Task: estimate the LAK on r2SCAN geometries result for a Zn atom (bonded to 3 O and 1 H; to 4 O without the defect; 1.98 Å from the defect) at an O vacancy holding one H (charge +1; as H on metal; the missing O was bonded to 2 Ga and 1 Zn; nearest metals Ga at 1.8 Å, Zn at 2.0 Å, Ga at 2.7 Å, Zn at 3.1 Å and Zn at 3.6 Å) in amorphous InGaZnO4 of low density (5.24 g/cm³) (remark: such values missed their lab check; a learned potential made the glass).
Answer: ⁶⁷Zn quadrupole coupling constant (C_Q) 36.8 MHz

Q: What does HSE06 on r2SCAN geometries give for a Zn atom (bonded to 4 O; 2.58 Å from the defect) at interstitial H (charge -1; as H on metal; nearest metals Zn at 1.6 Å, Zn at 1.7 Å, Zn at 2.6 Å, Zn at 2.6 Å and Zn at 2.8 Å) in amorphous indium-zinc oxide (1:3 In:Zn) (remark: such values missed their lab check; a learned potential made the glass; usually not the lowest form at this charge; includes a lasting rearrangement of the glass)?
A: The ⁶⁷Zn quadrupole coupling constant (C_Q) is -22.6 MHz.

Q: What does LAK on r2SCAN geometries give for a Zn atom (bonded to 4 O at 1.95 to 1.99 Å) (the higher in coupling of 2 such) in amorphous In-Ga-Zn oxide (In:Ga:Zn = 1:1:4) (defect-free, quenched sample 1) (remark: such values missed their lab check; a learned potential made the glass)?
A: The ⁶⁷Zn quadrupole coupling constant (C_Q) is 2.9 MHz.

Q: What does LAK on r2SCAN geometries give for a Zn atom (bonded to 4 O; to 5 O without the defect; 2.93 Å from the defect) at interstitial H (charge -1; as H on metal; nearest metals In at 1.8 Å, Zn at 1.9 Å, In at 2.5 Å, In at 2.8 Å and Zn at 2.8 Å) in amorphous indium-zinc oxide (1:1 In:Zn) (remark: such values missed their lab check; a learned potential made the glass; usually not the lowest form at this charge)?
A: The ⁶⁷Zn quadrupole coupling constant (C_Q) is 18.9 MHz.